DFT results

When a free-standing HfO2 slab (parent phase: polar orthorhombic Pca21, orientation: (111), cation layers: 5) (c as polar axis, peroxo groups on both surfaces from 1 additional O per 45 Å² on each) is calculated with r2SCAN+rVV10 (remark: not checked against measurements; the k-mesh can miss a band edge), the surface ionization energy at the positive end of the polarization is 4.49 eV, the ionisation energy at the polarisation's negative face is 7.00 eV, the χ (P⁺ surface) is 2.93 eV, the electron affinity of the negative polar surface is 5.44 eV and the calculated energy gap (counting any surface states) is 1.6 eV.

We ran one-shot HSE06 on r2SCAN+rVV10 orbitals and geometries on an isolated slab with 6 metal-atom layers built from bulk P21/c Hf0.5Zr0.5O2 in the (100) orientation (Hf and Zr occupying alternate planes, 1×2 surface unit cell, adsorbate-free) (remark: not checked against measurements; the k-mesh can miss a band edge) and found that its ionisation energy (mean of both faces) is 8.27 eV, its electron affinity E_vac − EC (avg. of both sides) is 3.10 eV and its calculated energy gap (counting any surface states) is 5.2 eV.

When an isolated slab with 8 metal-atom layers built from bulk P21/c ZrO2 in the (110) orientation (surface excess of 3 O per 39 Å² on each side, as peroxo species) is calculated with r2SCAN+rVV10 (remark: the same calculation in HSE06 missed its lab check; the k-mesh can miss a band edge), the ionization energy (IE) from the bulk VBM to the mean vacuum level of the two faces is 7.89 eV.